Ba$_2$PbTe$_3$ (P$\bar{3}$m1), -1% (0001) biaxial strain by GGA-PBEsol → hole mass (harmonic mean over directions) 0.454 m_e, energy relative to the unstrained cell 1.169 meV/atom, mean in-plane stress, positive in tension -0.455 GPa
Hf$_3$ZrO$_8$ (R$\bar{3}$m), at 5 GPa by GGA-PBEsol → hole mass (harmonic mean over directions) 0.705 m_e
Ga4B3N6P (R3m) by GGA-PBEsol → hole mass (harmonic mean over directions) 0.398 m_e
Li2ReCl6 (P-31m) by r²SCAN (remark: not the ground state; doubtful) → hole mass (harmonic mean over directions) 3.310 m_e
MgLa$_2$Te$_4$ (R$\bar{3}$m) by r²SCAN+rVV10 → hole mass (harmonic mean over directions) 0.788 m_e
C$_{18}$H$_8$N$_4$O$_2$ (C2/m), at 6 GPa by r²SCAN+D3(BJ) → hole mass (harmonic mean over directions) 1.530 m_e
MgP$_2$O$_6$ (C2/m) by r²SCAN (remark: doubtful) → hole mass (harmonic mean over directions) 1.891 m_e
Ga$_2$B$_2$P$_3$Sb (R3m), +3% (0001) biaxial strain by TASK → hole mass (harmonic mean over directions) 0.202 m_e
K$_2$HfPoO$_6$ (Fm$\bar{3}$m) by GGA-PBEsol (remark: doubtful) → hole mass (harmonic mean over directions) 1.388 m_e
KrF$_3$ (P2$_1$/c) by HISS+SOC (remark: doubtful) → hole mass (harmonic mean over directions) 8.049 m_e
MnCr$_2$SnO$_6$ (R3) by GGA-PBEsol (remark: doubtful) → hole mass (harmonic mean over directions) 2.903 m_e
C$_5$H$_6$N$_2$O$_5$ (P$\bar{1}$) by r²SCAN+D3(BJ) (remark: doubtful: the cell isn't fully relaxed) → hole mass (harmonic mean over directions) 2.215 m_e
C6H10Cl4N4Pt (P-1), at 1.5 GPa by r²SCAN+rVV10 (remark: doubtful) → hole mass (harmonic mean over directions) 3.412 m_e
Rb$_6$H$_4$ClF (C2/m) by GGA-PBEsol (remark: doubtful) → hole mass (harmonic mean over directions) 2.406 m_e
LiNbS2 (P-6m2) by GGA-PBEsol → hole mass (harmonic mean over directions) 0.676 m_e, shear modulus (Hill average) 28.53 GPa, Young's modulus (Hill average) 77.28 GPa, elastic constant C11 195.2 GPa, elastic constant C12 47.26 GPa
W$_4$S$_3$Se$_5$ (Pm), +1.6% (001) biaxial strain by rev-vdW-DF2 → hole mass (harmonic mean over directions) 0.739 m_e, energy relative to the unstrained cell 7.292 meV/atom, mean in-plane stress, positive in tension 3.736 GPa
Na$_2$AuGaF$_6$ (C2/m), -1% (100) biaxial strain by r²SCAN (remark: doubtful) → hole mass (harmonic mean over directions) 4.836 m_e
C$_6$Cl$_4$F$_8$N$_2$O$_6$ (P$\bar{1}$) by vdW-DF3-opt2 (remark: doubtful) → hole mass (harmonic mean over directions) 2.731 m_e
Ag$_5$HCl$_4$ (I4/mmm) by GGA-PBEsol (remark: doubtful: it relaxed to a cell whose proportions differ from the given one's by over 8%) → hole mass (harmonic mean over directions) 0.932 m_e
Pb$_2$ZrTiO$_6$ (Pmm2), +1.5% (001) biaxial strain by GGA-PBEsol (remark: doubtful) → hole mass (harmonic mean over directions) 0.541 m_e
SnS$_2$ (P2$_1$/c) by r²SCAN+D3(BJ) → hole mass (harmonic mean over directions) 0.644 m_e
In$_2$AlP$_2$As (P3m1), -0.8% (0001) biaxial strain by LAK → hole mass (harmonic mean over directions) 0.274 m_e
In$_2$AlGaSe$_4$ (P1) by GGA-PBEsol → hole mass (harmonic mean over directions) 0.302 m_e
PbHfO$_3$ (Amm2), at the lattice parameters of PbTiO$_3$ by GGA-PBEsol → hole mass (harmonic mean over directions) 0.430 m_e
Ga2Al3AsSb4 (Cm), -1% uniaxial strain along [010] by HLE17 → hole mass (harmonic mean over directions) 0.135 m_e
SrAg2Se2 (C2/c), on the lattice of SrAg2Te2 by r²SCAN (remark: doubtful) → hole mass (harmonic mean over directions) 0.595 m_e
BaCaMnO4 (I4mm), +1.5% uniaxial strain along [001] by r²SCAN+rVV10 (remark: doubtful) → hole mass (harmonic mean over directions) 1.392 m_e
Ca3In2O6 (I4/mmm) by LAK → hole mass (harmonic mean over directions) 0.950 m_e
Cs$_2$Ag$_2$HfSe$_4$ (C222) by LDA → hole mass (harmonic mean over directions) 0.764 m_e
C4O2S4 (P21/c) by rVV10 → hole mass (harmonic mean over directions) 3.005 m_e
TlGeS3 (P-31m) by r²SCAN+D3(BJ) → hole mass (harmonic mean over directions) 1.080 m_e, shear modulus (Hill average) 15.45 GPa, Young's modulus (Hill average) 39.94 GPa, elastic constant C11 95.72 GPa, elastic constant C12 38.93 GPa
Pb3CdSSe3 (Imm2), -1% uniaxial strain along [100] by mTASK → hole mass (harmonic mean over directions) 0.249 m_e